Computed values

r²SCAN+rVV10 gives α-Al2O3(0001) (initially bare) after replacement of 2.9 O/nm² with 2 Cl per O (simulation cell with a 1.37 nm² cross-section parallel to the surface) a nbb,broken per simulation cell of 0.0.
rev-vdW-DF2//r²SCAN+rVV10 predicts that SiMe3(OMe) adsorbed on α-quartz SiO2(0001) with 9.7 geminal silanols per nm² (coverage 0.70 per nm², intact) (remark: the same calculation in r2SCAN+rVV10 missed its lab check) has a ΔE_ads (negative means binding) of -0.60 eV.